crystal, symmetry, system, functional, remark, ZPE-uncorrected E_bind(S_i–vacancy) with attraction taken as positive [eV], "zero-point-corrected vacancy binding energy E_bind of interstitial S (ZPE from r2SCAN, positive when binding is favorable) [eV]"
TaN, P-6m2, "S trapped at a vacancy of N, S next to 6 Ta and 8 N", r2SCAN+rVV10 on rescaled r2SCAN geometries, "not checked against measurements; the small cell strains the interstitial, raising its energy", 9.10, 9.09